Calculated properties

HSE06 on r2SCAN geometries predicts that an In atom (bonded to 5 O at 2.06 to 2.20 Å) in amorphous In-Ga-Zn-O (In:Ga:Zn = 4:1:1) (defect-free, quenched sample 6) (remark: such values missed their lab check, which had only other elements; a learned potential made the glass; the sign means little, as η is near 1) has a ¹¹⁵In quadrupolar coupling constant C_Q of 87 MHz.

r²SCAN predicts that an In atom (bonded to 6 O at 2.05 to 2.55 Å) in amorphous In-Ga-Zn-O (In:Ga:Zn = 3:2:1) (defect-free, quenched sample 6) (remark: such values missed their lab check, which had only other elements; a learned potential made the glass; the sign means little, as η is near 1) has a ¹¹⁵In quadrupolar coupling constant C_Q of 279 MHz and a quadrupolar asymmetry of 0.99.

r²SCAN predicts that an In atom (bonded to 5 O at 2.07 to 2.20 Å) in a-In-Zn-O (cation ratio In:Zn = 5:1) (defect-free, quenched sample 4) (remark: such values missed their lab check, which had only other elements; a learned potential made the glass) has a ¹¹⁵In quadrupolar coupling constant C_Q of -131 MHz and a quadrupolar asymmetry of 0.30.

HSE06 on r2SCAN geometries predicts that an In atom (bonded to 6 O; to 5 O without the defect; 3.70 Å from the defect) at an O vacancy (charge +2; the missing O was bonded to 4 In; nearest metals In at 2.2 Å, In at 2.4 Å, In at 2.7 Å, In at 2.7 Å and In at 3.3 Å) in a-In-Ga-O (cation ratio In:Ga = 3:1) (remark: such values missed their lab check, which had only other elements; a learned potential made the glass; includes a lasting rearrangement of the glass) has a ¹¹⁵In quadrupolar coupling constant C_Q of 190 MHz.

HSE06 on r2SCAN geometries predicts that an In atom (bonded to 5 O at 2.08 to 2.36 Å) in glassy In2O3 (defect-free, quenched sample 7) (remark: such values missed their lab check, which had only other elements; a learned potential made the glass) has a ¹¹⁵In quadrupolar coupling constant C_Q of 247 MHz.

HSE06 on r2SCAN geometries gives an In atom (bonded to 5 O; to 4 O without the defect; 3.74 Å from the defect) at an O vacancy with one H 3.3 Å away (charge -1; as H on metal; the missing O was bonded to 3 In and 1 Zn; the metals nearest to the vacant site are In at 1.8 Å, In at 1.9 Å, In at 2.0 Å, In at 3.4 Å and In at 3.5 Å) in a-In-Zn-O (cation ratio In:Zn = 2:1) (remark: such values missed their lab check, which had only other elements; a learned potential made the glass; metals trap two of the electrons, and in HSE06 such forms are almost never as stable as charge +1) a ¹¹⁵In quadrupolar coupling constant C_Q of 263 MHz.

HSE06 on r2SCAN geometries predicts that an In atom (bonded to 6 O at 2.11 to 2.25 Å) (the lower in coupling of 2 such) in amorphous In-Ga-Zn oxide (In:Ga:Zn = 10:1:1) (defect-free, quenched sample 5) (remark: such values missed their lab check, which had only other elements; a learned potential made the glass) has a ¹¹⁵In quadrupolar coupling constant C_Q of 139 MHz.

HSE06 on r2SCAN geometries gives an In atom (bonded to 5 O; 3.66 Å from the defect) at an O vacancy holding one H (charge +1; as H on metal; the missing O was bonded to 2 In and 2 Ga; nearest metals Ga at 1.9 Å, Ga at 2.4 Å, In at 2.4 Å, In at 2.8 Å and In at 3.4 Å) in amorphous In-Ga-Zn-O (In:Ga:Zn = 2:3:1) (remark: such values missed their lab check, which had only other elements; a learned potential made the glass) a ¹¹⁵In quadrupolar coupling constant C_Q of 206 MHz.

r²SCAN gives an In atom (bonded to 5 O; 3.67 Å from the defect) at interstitial H (charge +1; as a hydroxyl; nearest metals Zn at 2.5 Å, Zn at 2.5 Å, Ga at 2.5 Å, In at 2.7 Å and In at 3.2 Å) in amorphous In-Ga-Zn-O (In:Ga:Zn = 2:1:2) (remark: such values missed their lab check, which had only other elements; a learned potential made the glass) a ¹¹⁵In quadrupolar coupling constant C_Q of 143 MHz and a quadrupolar asymmetry of 0.62.

r²SCAN predicts that an In atom (bonded to 6 O at 2.07 to 2.42 Å) in a-In-Ga-O (cation ratio In:Ga = 2:1) (defect-free, quenched sample 5) (remark: such values missed their lab check, which had only other elements; a learned potential made the glass) has a ¹¹⁵In quadrupolar coupling constant C_Q of 170 MHz and a quadrupolar asymmetry of 0.26.

HSE06 on r2SCAN geometries gives an In atom (bonded to 5 O at 2.04 to 2.20 Å) in amorphous In-Ga-Zn-O (In:Ga:Zn = 1:2:1) (defect-free, quenched sample 8) (remark: such values missed their lab check, which had only other elements; a learned potential made the glass) a ¹¹⁵In quadrupolar coupling constant C_Q of -307 MHz.

LAK on r2SCAN geometries predicts that an In atom (neighbours O at 2.08, 2.13, 2.18, 2.26 and 2.30 Å; H at 1.84 Å; nearest metal Ga at 3.09 Å; 1.84 Å from the defect) at an O vacancy holding one H (charge -1; as H on metal; the missing O was bonded to 1 In and 2 Ga; nearest metals Ga at 1.6 Å, Ga at 1.6 Å, In at 2.3 Å, In at 3.4 Å and Ga at 3.6 Å) in a-In-Ga-O (cation ratio In:Ga = 1:1) (remark: such values missed their lab check, which had only other elements; a learned potential made the glass; metals trap two of the electrons, and in HSE06 such forms are almost never as stable as charge +1) has a ¹¹⁵In quadrupolar coupling constant C_Q of -112 MHz and a quadrupolar asymmetry of 0.39.

HSE06 on r2SCAN geometries gives an In atom (bonded to 6 O at 2.07 to 2.64 Å) in amorphous In-Ga-Zn oxide (In:Ga:Zn = 3:1:1) (defect-free, quenched sample 8) (remark: such values missed their lab check, which had only other elements; a learned potential made the glass) a ¹¹⁵In quadrupolar coupling constant C_Q of 224 MHz.

HSE06 on r2SCAN geometries predicts that an In atom (bonded to 6 O at 2.05 to 2.38 Å) in amorphous In-Ga-Zn-O (In:Ga:Zn = 2:1:3) (defect-free, quenched sample 7) (remark: such values missed their lab check, which had only other elements; a learned potential made the glass; the sign means little, as η is near 1) has a ¹¹⁵In quadrupolar coupling constant C_Q of -144 MHz.

LAK on r2SCAN geometries gives an In atom (bonded to 6 O; 3.68 Å from the defect) at an O vacancy holding two H (charge +2; as one H on metal and a hydroxyl; the missing O was bonded to 1 In and 2 Zn; nearest metals Zn at 1.9 Å, Zn at 2.0 Å, In at 2.2 Å, Zn at 2.7 Å and Zn at 3.1 Å) in amorphous In-Ga-Zn-O (In:Ga:Zn = 5:1:6) (remark: such values missed their lab check, which had only other elements; a learned potential made the glass) a ¹¹⁵In quadrupolar coupling constant C_Q of -75 MHz.

HSE06 on r2SCAN geometries gives an In atom (bonded to 5 O; to 6 O without the defect; 2.46 Å from the defect) at an O vacancy (charge +2; the missing O was bonded to 3 In and 1 Zn; nearest metals Zn at 1.8 Å, In at 2.5 Å, In at 2.7 Å, In at 2.7 Å and Zn at 3.0 Å) in a-In-Zn-O (cation ratio In:Zn = 1:1) (remark: such values missed their lab check, which had only other elements; a learned potential made the glass; includes a lasting rearrangement of the glass) a ¹¹⁵In quadrupolar coupling constant C_Q of 390 MHz.